a free-standing (100) film of 8 cation layers cut from tetragonal (P42/nmc) Hf0.5Zr0.5O2, indexed on a 3.6 × 3.6 × 5.2 Å cell, Hf and Zr in alternate planes, with 1 NH3 taken up on each face per 37 Å² cell by LDA on r²SCAN+rVV10 geometries (remark: not checked against measurements) -> energy of the parent bulk crystal relative to the bulk monoclinic (P21/c) phase 84.5 meV per cation